Computed values

r2SCAN predicts that Pd substituting for Ni in CoNi2Au3Sn6 (C2/m) (16.7% Pd) has a lattice constant a of 12.80 Å, a lattice constant b of 4.134 Å, a lattice constant c of 8.925 Å, a mean distance from the doped site to its 8 nearest neighbours of 2.716 Å and a change in volume per atom of 1.110 %.

PBEsol predicts that ZnIn2SiO6 (R-3) has a calculated widest gap near the Fermi level of 1.715 eV and a calculated gap between filled and empty levels of 1.715 eV.

HSE06 predicts that MgZrN2 (I41/amd) has a calculated band gap of 1.6 eV.

r2SCAN predicts that a neutral N interstitial in Sc3Zn2Ga (P-3m1) (36-atom cell) has a largest shift of a host atom of 0.353 Å.